Computed values

Task: estimate the PBE result for a (100) film of Si1 Sr1 (about 9 Å thick, with Ca for the outermost Sr).
Answer: work function 3.47 eV

Task: estimate the LDA result for a sheet of rhombohedral CrCl3 (2 layers).
Answer: electron effective mass 1.71 m_e

Q: What does r2SCAN give for Mo2 W1(001) (space group Fmmm, orthorhombic) (6.6 Å film) (remark: doubtful: it includes the strain energy of another functional's geometry)?
A: The surface energy is 3.14 J/m2.

Task: estimate the r²SCAN+rVV10 result for Mo1 O6 W1 (space group Amm2, orthorhombic).
Answer: computed band gap 0.42 eV

Q: What does MACE-MPA-0 (machine-learned potential) give for Cd3 Mg1 O4 (space group Pm-3m, cubic)?
A: The bulk modulus is 127 GPa.

Q: What does PBE+D3(BJ) give for a sheet of Ga2 S1 Se1 (space group P6_3mc, hexagonal) (4 layers)?
A: The computed smallest direct gap is 1.221 eV.

Task: estimate the WC result for the (111) surface of cubic SrF2 (space group Fm-3m) (10.2 Å film).
Answer: computed band gap 6.88 eV

Q: What does PBE+D3(BJ) give for a sheet of O4 Pb3 Sn1 (space group Pm, monoclinic) (1 layer)?
A: The computed band gap is 2.30 eV.

Task: estimate the GW (G₀W₀@PBE) result for Al4 As1 P1 Sb2 (space group P-42m, tetragonal).
Answer: computed band gap 1.20 eV

Task: estimate the r²SCAN+rVV10 result for Al4 In1 N6 Sc1 (space group Cm, monoclinic).
Answer: computed band gap 3.20 eV

Task: estimate the PBEsol result for Si(001) (space group C2/m, monoclinic) (11.0 Å film, hydrogen-capped).
Answer: computed smallest direct gap 1.192 eV
Experimentally, bulk Si (diamond, Fd-3m) has a smallest direct gap of 3.4 eV (approximate).

Q: What does PBE give for Ca1 Si2 Zn2 (space group Imm2, orthorhombic)?
A: The formation energy is -0.22 eV/atom.